Computed values

rVV10 gives a two-dimensional (2D) nanosheet of monoclinic PoHgSe₂ (C2/m) (1-layer slab) an IP of 5.58 eV. LDA gives a (110)-cut slab of InGaAs₂ (~8 Å thick) an IP of 5.01 eV.